Computed values

orthorhombic Sc₃AgS (Cmcm, no. 63) by r²SCAN -> density 4.43 g cm⁻³, energy above the convex hull of competing phases 20 meV/atom, cohesive energy of the solid 4.53 eV/atom, total DOS at the Fermi energy 0.90 per eV per atom